NbTaSrBa3O9 (P3m1) was studied in MACE-MPA-0 (machine-learned potential), where its formation energy equals -3.06 eV per atom.
NbHf2CN2 (I4/mmm) was studied in PET-OMAD-S (machine-learned potential), where its formation energy equals -1.53 eV per atom.
PtBaO3 (Cmcm) was studied in DFT-r2SCAN, where its formation energy equals -1.61 eV per atom.
Within DFT-HSE06, ZrTa5C6 (P-3m1) (remark: doubtful: it includes the strain energy of another functional's geometry) is found to have a formation energy of -0.81 eV per atom.
SrCaZnS3 (C2/c) was studied in DFT-r2SCAN, where its formation energy equals -1.78 eV per atom.
Within DFT-r2SCAN, Hg5S2Te3 (I-4m2) is found to have a formation energy of -0.19 eV per atom.
Within DFT-r2SCAN, AuAgCs2Te2 (P-6m2) is found to have a formation energy of -0.79 eV per atom.
Within rev-vdW-DF2, SnTiNbTaS8 (P-1) is found to have a formation energy of -1.05 eV per atom.
Within PET-MAD-S 1.6 (machine-learned potential), Pb2AlIn (P4/mmm) is found to have a formation energy of 0.18 eV per atom.
CuYSe2 (R-3m) was studied in optPBE-vdW, where its formation energy equals -1.18 eV per atom.
AlCaBa2 (P4/mmm) was studied in DFT-r2SCAN, where its formation energy equals -0.06 eV per atom.
Within DFT-PBEsol, Lu2Pd2PBiO2 (P4mm) is found to have a formation energy of -1.78 eV per atom.
Be2ZnAs2 (P3m1) was studied in DFT-r2SCAN, where its formation energy equals -0.07 eV per atom.
Within MACE-MPA-0 (machine-learned potential), Co6WTa (P4/mmm) is found to have a formation energy of -0.15 eV per atom.
Within optPBE-vdW, Pb5STe4 (C2/m) (remark: doubtful: it includes the strain energy of another functional's geometry) is found to have a formation energy of -0.46 eV per atom.
PdTi2Mg2 (I4/mmm) was studied in DFT-r2SCAN, where its formation energy equals -0.10 eV per atom.